formula; system; method; remark; result
InGaZnO4 (amorphous, quench rate = 3 K/ps); "O atom (bonded to 3 In and 1 Ga; to 3 In without the defect; 2.74 Å from the defect) at interstitial H (charge -1; as H on metal; nearest metals Zn at 1.6 Å, In at 1.8 Å, In at 3.4 Å, In at 3.4 Å and Zn at 3.4 Å)"; r2SCAN; "such values missed their lab check; a learned potential made the glass; usually not the lowest form at this charge; includes a lasting rearrangement of the glass"; "¹⁷O quadrupolar coupling constant C_Q 2.29 MHz; asymmetry parameter η of the electric field gradient tensor 0.35"
amorphous In-Zn oxide (In:Zn = 1:5); "O atom (bonded to 4 Zn; to 5 Zn without the defect; 3.43 Å from the defect) at interstitial H (charge +1; as a hydroxyl; nearest metals Zn at 2.4 Å, Zn at 2.4 Å, Zn at 2.6 Å, Zn at 2.7 Å and Zn at 2.7 Å)"; HSE06 on r2SCAN geometries; "such values missed their lab check; a learned potential made the glass"; ¹⁷O quadrupolar coupling constant C_Q 1.92 MHz